Computed values

We ran PBE on a two-dimensional crystal of HfSe2Te2Ti (under an in-plane biaxial strain of -2%) and found that its electronic DOS in a window of about ±0.2 eV centered on the Fermi energy is 0.349 states/eV per atom, its E(ε) − E(0) is 6.613 meV/atom and its avg. in-plane σ2D (tension > 0) is -1.333 N/m. We ran r2SCAN on KO6ScSn2 in Amm2 (at p = 16 GPa) and found that its cell volume per atom is 12.1 A^3/atom. We ran PET-OMAD-S (machine-learned potential) on AgCuRu in I4mm and found that its G_Hill is 57.88 GPa, its VRH Young's modulus is 156.8 GPa, its C11 is 265.6 GPa, its C12 is 157.7 GPa, its C13 is 147.9 GPa and its C33 is 203.0 GPa. We ran AM05 on GaAl2B3N6 in P3m1 (+1.5% shear strain between [11-20] and [1-100]) and found that its computed E_gap is 3.43 eV.